Measurements on TiO2 (anatase, I41/amd) find an ionisation energy of 7.3 eV (valence band maximum relative to vacuum). We ran HSE on a (110)-oriented anatase TiO2 surface (film 8.0 angstroms in thickness) and found that its ionization energy is 7.95 eV. We ran LDA on CsRb2TaO8 (space group I-42m) and found that its density is 5.255 g/cm³, its mean nearest-neighbour (NN) spacing is 1.845 Å, its lattice constant a is 7.017 Å, its cell parameter along the c axis is 7.865 Å, its average distance from Rb to its 8 nearest neighbors is 2.941 Å and its average distance from Cs to its 8 nearest neighbors is 2.885 Å. When a (100)-oriented PbGeSSe surface (space group Pmn21) (film 4.1 angstroms in thickness) is calculated with GGA-PBEsol, the E_vac − E_CBM is 3.66 eV. We ran GGA-PBEsol on Hf3MoW2N6 (space group P-62m) and found that its average DOS within approximately ±0.4 eV of the Fermi level is 0.401 states/eV per atom and its alloy formation enthalpy from the P-6m2 parent compounds HfWN2 and HfMoN2 is -1.958 meV per atom. When an As substitutional on S (site 2 of 2) in ordered CdS0.75Se0.25 (space group R-3m) (sublattice concentration 1/12) is calculated with r²SCAN (remark: doubtful: it includes the strain energy of another functional's geometry), the energy of substitution is 2.27 eV. When a (11-20)-oriented InGaZnO4 surface (space group R3m) (film 6.7 angstroms in thickness) is calculated with LDA (remark: doubtful: it includes the strain energy of another functional's geometry), the surface energy σ is 1.38 J/m^2. When the (0001) face of geikielite (MgTiO3) (space group R-3) (film 18.5 angstroms in thickness) is calculated with HSEsol, the ionization energy is 6.81 eV. We ran GGA-PBE on Pb2ZrTiO6 (space group I4mm) and found that its calculated Eg is 2.26 eV.